Simulation summary

- ScCrMo4 [C2/m]: PET-OMat-S (machine-learned potential) volume 15.7 Å3/atom
- NbPt4Se8Te2 [P3m1]: LDA DOS near EF (about ±0.4 eV) 0.356 states/eV per atom
- Ta6PdSn [P3]: HSE06 calculated VBM–CBM gap 0.00 eV
- Zr2TiWN4 [C2/m]: RPA@r2SCAN formation energy -1.35 eV atom⁻¹